According to r²SCAN+U, VSO4 in Cmcm has a transport spin polarization for the optimal current direction of 0.0 %, a maximum altermagnetic spin splitting of 0.00 eV, an average altermagnetic spin splitting of 0.000 eV and a stabilization energy of the best altermagnetic state over the best non-altermagnetic state of -0.9 meV per magnetic atom.
At the r²SCAN+D4 level, SiPH6I in Cm shows a cell volume per atom of 16.8 Å3/atom.
According to r²SCAN, the potassium bismuth oxide KBiO2 in C2/c has a density ρ of 6.08 g/cc, an E_compound − E_competing phases of -51 meV per atom and a cohesive energy (E_coh) of 3.70 eV atom⁻¹.
According to r²SCAN+U, the barium cobalt oxide Ba3Co3O8 in P-3m1 has a density ρ of 5.71 g/cc.
At the r²SCAN+U level, Co(ClO2)(ClO4)Cl in P21/m shows a cell volume per atom of 17.3 Å3/atom.
According to r²SCAN, ordered Nb3In0.5Al0.5 in F4132 has a magnetic moment per atom of 0.00 μB/atom.
At the HSE06 level, the zinc manganese chromium oxide ZnMnCrO4 in P43 shows a theoretical energy band gap of 2.55 eV.
At the PBE level, the tantalum beryllium boride TaBeB in P-6m2 shows a theoretical energy band gap of 0.00 eV.